NO* on Rh(111) at an acac precoverage of 1.9 nm⁻², 1.57 nm² cell, acac: acetylacetonate | RPBE//rev-vdW-DF2 (remark: the same calculation in rev-vdW-DF2 missed its lab check on clean surfaces; the clean surface's cell may differ in width) | change in adsorbate binding energy from the clean surface (positive = weakened, negative = strengthened) 0.07 eV